First-principles data

α-cristobalite SiO2(101) with a single-silanol density of 4.9 nm⁻², band of the wag of OH2 bonded to Mg (mixed with the rock of OH2 bonded to Mg; skeletal bend at Si bonded to four O; one mode per cell) at the reacting site before the step Mg-O-H* + HfCl4 → Mg-O-HfCl3* + HCl (earlier: MgCp2 binds at O-H and loses Cp as CpH, then H2O replaces the grafted group's Cp with OH, releasing CpH), cell area 1.6 nm² by PBEsol (remark: not checked against measurements; other bonds also changed, which the equation doesn't show; rough, from few k-points) → IR intensity per cell summed over both in-plane directions 2.4 km/mol